Compound, Case, Functional, Remark, Bader effective charge of hafnium in the ground state [e], "Final-state Bader charge of Hf, including the core-hole charge [e]"
fluorinated (1̄11) surface of monoclinic HfO₂ with 18.3 F atoms per nm², "surface Hf atom (bonded to 3 O and 4 F, and to F of the adsorbate; 2.2 Å below the adsorbate-free surface's top heavy atom) beside intact adsorbed SiF4, coverage 0.76 per nm²", r2SCAN on r2SCAN+rVV10 geometries, "the surface is metastable, as it has a lower form", 2.71, 2.91